Calculated properties

With r2SCAN meta-GGA, we obtain for the titanium ruthenium molybdenum nitride Ti2RuMoN4 (No. 187) a calculated density of 7.317 g cm⁻³, a mean NN distance of 2.090 angstrom, a unit cell dimension a of 2.884 angstrom, a lattice constant c of 10.99 angstrom and an average Ru-site bond length (6 nearest neighbors) of 2.281 angstrom.